DFT results

- an isolated pair of neutral Co and Tl atoms, lowest electronic state found, the interaction energy over the bare nuclei's repulsion: scalar-relativistic r2SCAN (remark: not checked against measurements) screening function (0.35 Å apart) 0.0864, screening function (0.4 Å apart) 0.0673, screening function (0.45 Å apart) 0.0535, screening function (0.5 Å apart) 0.0429, screening function (0.6 Å apart) 0.0274, screening function (0.7 Å apart) 0.0177